monoclinic HfO2 (P21/c) containing Mo substituents at 12.5% of cation sites, with charge neutrality kept by cation vacancies at 6.25% of cation sites, fully relaxed, single Hf26Mo4O64 SQS by r²SCAN+rVV10 → mean static k value at fixed strain 19.2, ε_min^S (static, smallest principal value) 15.6, intermediate principal component of the static permittivity tensor (clamped) 20.7, ε_max^S (static, largest principal value) 21.3
BH2OH adsorbed on Mo(110) by rev-vdW-DF2 → ΔZPVE on adsorption 0.01 eV, net atoms-in-molecules (AIM) charge of the adsorbate -0.66 e, adsorption-induced work function shift Δφ for a surface area of 1.12 nm² per adsorbate -0.31 eV, highest adsorbate normal-mode frequency (harmonic approximation) 3595 cm⁻¹
Si, defect pair of a H interstitial and Pd on a lattice site, charge 0, spin 1/2, about C1 symmetry, nucleus: Si with 4 Si at 2.35 to 2.36 Å, 3.85 Å from the atom with the most spin by HSE06 → ∫(ρ↑ − ρ↓) dV over the atom's Voronoi cell 0.026 electrons, integrated s spin density inside the atomic PAW sphere 0.002 electrons, p contribution to the site's PAW-sphere spin magnetisation 0.011 electrons, Nd↑ − Nd↓ in the atom's PAW sphere 0.001 electrons
the reaction CHCCHCC* → CHCC* + CHC* on Al/Ir-terminated IrAl(110) by r²SCAN+rVV10//rev-vdW-DF2 (remark: not checked against measurements) → energy change of the surface reaction, each species adsorbed on its own 1.06 eV
CoSi2 (space group Fm-3m), fluorite, sheared on the (001) plane in the [110] direction, all other stresses relaxed to zero by r²SCAN (remark: past the first instability in r2SCAN) → relative volume change at 14% shear strain 0.6 %
wurtzite AlN with Lu on 16.7% of the cation sites, (0001) film at +1% biaxial strain, one quasi-random Al40Lu8N48 cell by PBEsol (remark: the same calculation in r2SCAN+rVV10 missed its lab check) → electromechanical coupling factor kt² 15.9 %
low-density non-crystalline InGaZnO4 (mass density 5.24 g/cm³), O atom (bonded to 2 In and 1 Ga; 2.01 Å from the defect) at interstitial H (charge +1; as a hydroxyl; nearest metals Ga at 2.4 Å, Zn at 2.4 Å, In at 3.1 Å, Ga at 3.3 Å and Ga at 3.3 Å) by HSE06 on r²SCAN geometries (remark: such values missed their lab check; a learned potential made the glass) → ¹⁷O quadrupolar coupling constant C_Q 4.41 MHz
tellurium-doped HfO2 in the polar Pca2_1 phase, Te on 6.25% of cation sites, fully relaxed, one Hf30Te2O64 special quasirandom structure (SQS), single-domain, x_1 along the long axis and x_3 along P, with P referenced to fluorite by LDA (remark: not checked against measurements) → C11 410 GPa, C22 399 GPa, C33 388 GPa, C23 138 GPa, C13 134 GPa, C12 169 GPa
N-for-O substitution at the (100) 180° domain wall of tetragonal BaTiO3, SrTiO3-clamped a and b axes, net charge -1 on the defect, crystal coordinates (0.5, 0.5, 0) in the non-polar parent cell, defect density on the wall 1 per 65 Å² by PBEsol on r²SCAN+rVV10 geometries (remark: not checked against measurements; uncorrected for its images' field, which can attract the wall) → defect–domain-wall binding energy (positive = attractive) 0.010 eV, absolute value of the defect energy difference between the two domains 0.000 eV
Ru(0001) (clean surface), reaction Ru(C6H6)(chd) → Ru(chd)* + C6H6* (Ru(C6H6)(chd) = (benzene)(1,3-cyclohexadiene)ruthenium) at a full inhibitor layer of (dimethylamino)trimethylsilane (bound by SiMe3(NMe2) → SiC5H14N* + ½ H2; 1.9 per nm²), supercell area of 1.57 nm² by r²SCAN+rVV10 (remark: not checked against measurements; from a constrained structure, not a true saddle; the inhibitors move aside, over an unknown barrier; the top may be a constrained point on the way into the layer) → transition-state energy relative to the separated reactants 0.03 eV, increase in TS energy caused by the inhibitor, relative to the uninhibited surface, each at its best site 3.13 eV
Cd (space group P6_3/mmc), (0001) I2 intrinsic stacking fault by r²SCAN (remark: rough) → excess volume per unit fault area, ΔV/A 0.10 angstrom
MgO (space group Fm-3m), interstitial Ni, in the lowest form on its migration path by PBEsol (remark: not checked against measurements) → algebraically smallest eigenvalue of Pij, the elastic dipole tensor, in the 0 charge state (positive if the crystal expands) 13.3 eV, second-largest principal component of the elastic dipole tensor for charge state 0 (positive if the defect expands the lattice) 21.0 eV, P1 in the 0 charge state (elastic dipole principal values ordered P1 ≥ P2 ≥ P3, positive for dilatation of the crystal) 35.0 eV
gaseous MoHBr3 by ωB97M(2)//PBE0-D3(BJ) → energy of the broken-symmetry singlet relative to the triplet 34.1 kJ/mol
bare W(110), reaction [C3H7O]* + HfCp(NMe2)3 → NMe2* + [C3H7O]Hf(C5H5)(NMe2)2 (HfCp(NMe2)3 = (cyclopentadienyl)tris(dimethylamido)hafnium) at a full inhibitor layer of isopropanol (bound by iPrOH → C3H7O* + ½ H2; 4.0 per nm²), less one molecule per cell,, 1.48 nm² cell by optB88-vdW//r²SCAN+rVV10 (remark: not checked against measurements; the top may be a constrained point on the way into the layer) → transition-state energy relative to the separated reactants 0.21 eV
M-phase (P21/c) ZrO2 (100) film with 6 layers of metal ions and vacuum on both sides, bare slab subjected to a biaxial strain of +1.5% by r²SCAN+rVV10 (remark: not checked against measurements; the k-mesh can miss a band edge) → two-surface average ionization energy (IE) 7.55 eV, electron affinity averaged over both surfaces 3.67 eV, calculated band-gap energy (counting any surface states) 3.88 eV
Te-substituted ZrO2 (monoclinic, P21/c) with a Te cation fraction of 12.5%, fully relaxed, single Zr28Te4O64 SQS by r²SCAN+rVV10 → CN_eff(Te) 4.2, average length of bonds to Te 2.036 angstrom, CN_eff(Zr) 6.7, average length of bonds to Zr 2.147 angstrom, CN_eff(O) 3.3, average length of bonds to O 2.140 angstrom